Calculated properties

CdHgZr2S6 [No. 155], +1.6% equibiaxial strain in (0001) by GGA-PBEsol => lattice constant a 6.713 Å, lattice constant c 17.13 Å, density 5.125 g/cm³, mean distance to the nearest neighbour 2.507 Å, shortest distance from Cd to its first shell of neighbours 2.496 Å, longest distance from Cd to its first shell of neighbours 2.496 Å
SnSe, sheet, on the lattice of GeSe by GGA-PBE => calculated band gap 0.94 eV
Li2AlGa2As [P3m1], +1.5% biaxial strain in the (10-10) plane by PET-OMat-S (machine-learned potential) => energy relative to the unstrained cell 2.205 meV/atom, mean in-plane stress, positive in tension 1.264 GPa
Zr2CuSe4 [No. 227] by PET-OMAD-S (machine-learned potential) => volume 22.4 Å³ per atom